compound & space group & system & method & remark & result \\
\hline
Sr$_2$AuGe$_3$ & No. 69 & neutral Sr monovacancy ($\mathrm{V_{Sr}}$) (next to 4 Au and 8 Ge), 24-atom supercell & r2SCAN & - & mean outward NN displacement Δr around the defect 0.001 Å; largest atomic shift in the host crystal 0.073 Å \\
Cd$_2$HgS$_3$ & No. 8 & neutral S monovacancy ($\mathrm{V_{S}}$) (site 4 of 6), 36-atom supercell & PBEsol & - & mean outward NN displacement Δr around the defect -0.292 Å; largest atomic shift in the host crystal 0.757 Å \\
NaBaHgBi & No. 216 & neutral Ba monovacancy ($\mathrm{V_{Ba}}$), 32-atom supercell & r2SCAN & - & mean outward NN displacement Δr around the defect -0.553 Å; largest atomic shift in the host crystal 1.070 Å \\
YAgW2O8 & C2/m & neutral W vacancy (6-fold site), 24-atom cell & HSE06 & - & mean outward NN displacement Δr around the defect -0.016 Å; largest atomic shift in the host crystal 1.221 Å \\
HfZrNb$_2$S$_8$ & No. 12 & neutral Zr-on-Nb antisite ($\mathrm{Zr_{Nb}}$), 24-atom supercell & r²SCAN+D3(BJ) & - & mean outward NN displacement Δr around the defect 0.051 Å; largest atomic shift in the host crystal 0.054 Å \\
YPd$_3$AuB & No. 162 & neutral B monovacancy ($\mathrm{V_{B}}$), 36-atom supercell & r2SCAN & - & mean outward NN displacement Δr around the defect -0.016 Å; largest atomic shift in the host crystal 0.125 Å \\
Ca$_3$Mg$_3$In$_8$ & No. 12 & neutral Mg monovacancy ($\mathrm{V_{Mg}}$) (next to 4 In and 4 Mg), 28-atom supercell & r2SCAN & - & mean outward NN displacement Δr around the defect -0.161 Å; largest atomic shift in the host crystal 0.307 Å \\
La$_4$AgAl & No. 123 & neutral La monovacancy ($\mathrm{V_{La}}$) (next to 1 Ag, 4 Al and 9 La), 24-atom supercell & r2SCAN & - & mean outward NN displacement Δr around the defect -0.006 Å; largest atomic shift in the host crystal 1.662 Å \\
PbBi3Fe3TiO12 & P1 & neutral O vacancy (site 6 of 12), 40-atom cell & r2SCAN & not the ground state; doubtful: the result may have an error that comes from the set-up or the analysis & mean outward NN displacement Δr around the defect 0.224 Å \\
Sr2LaSbO6 & P21/c & neutral La-on-Sr antisite, 40-atom cell & r2SCAN & - & mean outward NN displacement Δr around the defect -0.098 Å; largest atomic shift in the host crystal 0.260 Å \\
Ca$_2$HfPt$_4$Ga$_3$ & No. 115 & neutral Pt monovacancy ($\mathrm{V_{Pt}}$) (site 1 of 3), 30-atom supercell & r2SCAN & - & mean outward NN displacement Δr around the defect -0.134 Å; largest atomic shift in the host crystal 0.139 Å \\
Nb$_2$CrMn & No. 225 & neutral Mn monovacancy ($\mathrm{V_{Mn}}$), 32-atom supercell & r2SCAN & - & mean outward NN displacement Δr around the defect -0.042 Å; largest atomic shift in the host crystal 0.042 Å \\
Cs$_2$TlMnCl$_6$ & No. 225 & neutral Mn monovacancy ($\mathrm{V_{Mn}}$), 40-atom supercell & r2SCAN & - & mean outward NN displacement Δr around the defect 0.427 Å; largest atomic shift in the host crystal 0.427 Å \\
V$_2$MoCo & No. 225 & neutral Co monovacancy ($\mathrm{v_{Co}}$), 32-atom supercell & r2SCAN & - & mean outward NN displacement Δr around the defect -0.029 Å; largest atomic shift in the host crystal 0.029 Å \\
Nb4WCr3N4 & P4mm & neutral Nb vacancy (site 2 of 4), 48-atom cell & r2SCAN & - & mean outward NN displacement Δr around the defect 0.058 Å; largest atomic shift in the host crystal 0.095 Å \\
Co5Ni4 & I4/mmm & neutral Co vacancy (next to 8 Co and 4 Ni), 27-atom cell & PBEsol & - & mean outward NN displacement Δr around the defect -0.004 Å; largest atomic shift in the host crystal 0.025 Å \\
Cd3Hg4ZnTe8 & Pm & neutral Cd vacancy (site 2 of 3), 32-atom cell & r2SCAN & - & mean outward NN displacement Δr around the defect -0.211 Å; largest atomic shift in the host crystal 0.443 Å \\
CaLa$_2$Se$_4$ & No. 10 & neutral La monovacancy ($\mathrm{V_{La}}$) (site 2 of 2), 28-atom supercell & r2SCAN & - & mean outward NN displacement Δr around the defect 0.187 Å; largest atomic shift in the host crystal 0.237 Å \\
LaSc$_2$BiO$_6$ & No. 25 & neutral O monovacancy ($\mathrm{V_{O}}$) (next to 2 Bi and 2 Sc), 30-atom supercell & HSE06 & - & mean outward NN displacement Δr around the defect -0.057 Å; largest atomic shift in the host crystal 0.517 Å \\
CrMnNi$_6$ & No. 123 & neutral Ni monovacancy ($\mathrm{V_{Ni}}$) (next to 4 Mn and 8 Ni), 32-atom supercell & r2SCAN & - & mean outward NN displacement Δr around the defect -0.017 Å; largest atomic shift in the host crystal 0.082 Å \\
TiMn$_4$Sn & No. 216 & neutral Sn-on-Ti antisite ($\mathrm{Sn_{Ti}}$), 24-atom supercell & PBEsol & - & mean outward NN displacement Δr around the defect 0.026 Å; largest atomic shift in the host crystal 0.078 Å \\
CaPd$_6$In$_6$ & No. 12 & neutral In-on-Pd antisite ($\mathrm{In_{Pd}}$) (site 1 of 2), 26-atom supercell & r2SCAN & - & mean outward NN displacement Δr around the defect 0.056 Å; largest atomic shift in the host crystal 0.202 Å \\
Cd$_4$HgS$_2$Se$_3$ & No. 8 & neutral Se monovacancy ($\mathrm{V_{Se}}$) (next to 3 Cd and 1 Hg), 30-atom supercell & r2SCAN & - & mean outward NN displacement Δr around the defect -0.249 Å; largest atomic shift in the host crystal 1.620 Å \\
V$_2$Ru$_3$In & No. 123 & neutral vanadium-on-In antisite, 24-atom supercell & PBEsol & - & mean outward NN displacement Δr around the defect -0.044 Å; largest atomic shift in the host crystal 0.082 Å \\
TaMo$_3$CN$_3$ & No. 156 & neutral C-on-N antisite ($\mathrm{C_{N}}$) (site 2 of 3), 32-atom supercell & r2SCAN & - & mean outward NN displacement Δr around the defect -0.034 Å; largest atomic shift in the host crystal 0.087 Å \\
Cs$_2$Pd$_2$CoS$_4$ & No. 69 & neutral Co monovacancy ($\mathrm{V_{Co}}$), 36-atom supercell & r2SCAN & - & mean outward NN displacement Δr around the defect 0.255 Å; largest atomic shift in the host crystal 0.302 Å \\
CaH2O2 & P-3m1 & neutral Ca vacancy, 45-atom cell & r²SCAN+D3(BJ) & - & mean outward NN displacement Δr around the defect 0.359 Å; largest atomic shift in the host crystal 0.359 Å \\
Y3AgIn5 & P31m & neutral Y vacancy, 27-atom cell & r2SCAN & - & mean outward NN displacement Δr around the defect -0.050 Å; largest atomic shift in the host crystal 0.138 Å \\
W$_3$MoS$_5$Te$_3$ & No. 6 & neutral Te monovacancy ($\mathrm{V_{Te}}$) (site 2 of 3), 24-atom supercell & r²SCAN+rVV10 & - & mean outward NN displacement Δr around the defect -0.133 Å; largest atomic shift in the host crystal 0.175 Å \\
Nb$_2$CrFe$_3$ & No. 166 & neutral Cr-on-Nb antisite ($\mathrm{Cr_{Nb}}$), 24-atom supercell & r2SCAN & doubtful & mean outward NN displacement Δr around the defect -0.028 Å; largest atomic shift in the host crystal 0.070 Å \\
Ga$_3$N$_2$P & No. 146 & neutral N monovacancy ($\mathrm{V_{N}}$) (site 2 of 2), 24-atom supercell & r2SCAN & - & mean outward NN displacement Δr around the defect -0.003 Å; largest atomic shift in the host crystal 0.248 Å \\
Zn$_4$Al$_3$ & No. 176 & neutral Al-on-Zn antisite ($\mathrm{Al_{Zn}}$) (next to 3 Al and 9 Zn), 28-atom supercell & r2SCAN & - & mean outward NN displacement Δr around the defect 0.012 Å; largest atomic shift in the host crystal 0.017 Å \\